Computed values

At the DFT (LDA) level, 1T-VS₂ (+1.2% uniaxial strain along [11-20]) (remark: doubtful) shows an atomic volume of 15.6 Å³ per atom.
At the MS0 level, BeZnTe₂ (I4̄2d, tetragonal) shows an atomic volume of 25.1 Å³ per atom.